{"compound": "the Zr vacancy on Al-terminated L12 Al3Zr(110)", "system": "ideal cut, lowest-energy termination", "method": "PBEsol", "remark": "not checked against measurements", "effective formation energy, measured from the perfectly stoichiometric bulk crystal at 300 °C [eV]": 1.46}